First-principles data

CaNiAl2 [Cmcm]; r2SCAN; phonon-limited resistivity at 300 K 15 μΩ cm
TiCuSiAs [P4/nmm]; PBEsol; phonon-limited resistivity at 300 K 28 μΩ cm